{"compound": "Ta₂MoH₂", "space_group": "Cm, no. 8", "method": "r2SCAN", "formation energy [eV per atom]": -0.11}
{"compound": "LiRhAs", "space_group": "Pnma, no. 62", "method": "r2SCAN", "formation energy [eV per atom]": -0.71}
{"compound": "Li2ZnO2", "space_group": "P-4m2", "method": "HSE06", "computed band gap [eV]": 4.51}
{"compound": "chalcopyrite CaGeN₂", "method": "HSE06", "formation energy [eV per atom]": -0.66}
{"compound": "Mg₂Zr₂C", "space_group": "P3̄m1, no. 164", "method": "r2SCAN", "volume [Å³ per atom]": 19.9}
{"compound": "UTc₃C", "space_group": "Pm3̄m, no. 221", "method": "PBEsol", "density [g/cm³]": 12.90, "states at Fermi level [per eV per atom]": 0.50}
{"compound": "YSbTe4", "space_group": "P4mm", "method": "r2SCAN+D4", "volume [Å³ per atom]": 30.3}
{"compound": "Ca3P2", "space_group": "C2/m", "method": "r2SCAN", "computed band gap [eV]": 2.06}
{"compound": "NaBa₄Bi₃O₁₂", "space_group": "Im3̄m, no. 229", "method": "r2SCAN", "formation energy [eV per atom]": -1.99}
{"compound": "MgPdSn", "space_group": "F4̄3m, no. 216", "method": "r2SCAN", "width of the clear window above the lowest plasmon [eV]": 0.00, "width of the hyperbolic range of photon energy [eV]": 0.00, "chroma C*": 58, "lightness L*": 93, "redness a*": -14, "yellowness b*": 56}
{"compound": "Rb₇Au₃W₂O₈", "space_group": "P3̄m1, no. 164", "method": "an optimally tuned hybrid with spin-orbit coupling", "computed band gap [eV]": 2.75}
{"compound": "OsBeGe", "space_group": "I4mm, no. 107", "method": "PBEsol, Reuss's bound at 300 K", "Reuss bulk modulus at 300 K by PBEsol [GPa]": 220.7}
{"compound": "Zr₂NCl₂", "space_group": "P3̄m1, no. 164", "method": "r2SCAN+rVV10, from the Fermi surface", "mean plasma frequency [eV]": 4.30}
{"compound": "MgAl₂Se₄", "space_group": "R3̄m, no. 166", "method": "r2SCAN+rVV10", "remark": "without LO-TO splitting", "highest zone-center phonon [cm⁻¹]": 481}
{"compound": "Li8BaAu", "space_group": "Pmmm", "method": "r2SCAN+rVV10", "computed band gap [eV]": 0.00}
{"compound": "YBC", "space_group": "C2/m, no. 12", "method": "r2SCAN", "density [g/cm³]": 4.37, "states at Fermi level [per eV per atom]": 0.21}
{"compound": "rutile-type zinc fluoride", "method": "r2SCAN", "magnetic moment [μB per atom]": 0.00}
{"compound": "NaLaS2", "space_group": "R-3m", "method": "r2SCAN", "static dielectric constant": 13.8}
{"compound": "Sr₂Ti₂O₅", "space_group": "P4/mmm, no. 123", "method": "r2SCAN", "volume [Å³ per atom]": 13.2}
{"compound": "Ba₃Hf₃O₆(BO₃)₂", "space_group": "P6̄2m, no. 189", "method": "r2SCAN", "remark": "without LO-TO splitting", "highest zone-center phonon [cm⁻¹]": 1338}
{"compound": "Rb₂PtAs₂", "space_group": "Cmcm, no. 63", "method": "r2SCAN, of the electrons alone, at long wavelengths", "birefringence": 0.765, "refractive index": 2.720}
{"compound": "L12 scandium trialuminide", "method": "PBEsol, Reuss's bound at 300 K", "Reuss bulk modulus at 300 K by PBEsol [GPa]": 87, "measured": "bulk modulus 99 GPa (L1_2, 298 K)"}
{"compound": "zinc-blende copper iodide", "method": "HSE06", "computed least direct gap [eV]": 2.72, "measured": "band gap 3.12 eV (γ, zincblende, 0 K, direct)"}
{"compound": "Sr₂NbO₃N", "space_group": "Immm, no. 71", "method": "HSE06", "computed least direct gap [eV]": 1.20, "density [g/cm³]": 5.37, "energy above competing phases [meV/atom]": 49}